Simulation summary

reaction HfCpCl3* → HfCpCl2* + Cl* on Hf/N-terminated HfN(100) by RPBE//rev-vdW-DF2 → activation barrier from the adsorbed reactant 0.30 eV, energy of the transition state relative to the gas-phase reactant -1.13 eV